DFT results

| formula | symmetry | system | functional | remark | result |
|---|---|---|---|---|---|
| ordered Hf$_{0.5}$Ti$_{0.5}$TaO$_4$ | Cm, #8 | N replacing O ($\mathrm{N_{O}}$) (site 4 of 8), 1 in every 24 substituted | BEEF-vdW | - | D(E) averaged from about 0.4 eV below to about 0.4 eV above E$_F$ 0.253 states/eV per atom |
| Y$_8$As$_4$P$_3$S | R$\bar{3}$m, #166 | Se replacing P ($\mathrm{Se_{P}}$), 1 in every 6 substituted | r²SCAN+SOC | - | D(E) averaged from about 0.4 eV below to about 0.4 eV above E$_F$ 0.190 states/eV per atom |
| Ga$_2$InP$_2$Sb(010) slab | Cm, #8 | thickness t = 8.2 Å | sX-LDA | - | calculated smallest valence-to-conduction band gap at the same k-point 1.519 eV |
| FeNa$_4$O$_3$ | Cc, #9 | neutral Na-site vacancy ($\mathrm{V_{Na}}$) (site 1 of 4), pure-element reservoirs, 32-atom supercell | HSE06 | doubtful: it includes the strain energy of another functional's geometry | formation energy E$_f$ 2.11 eV |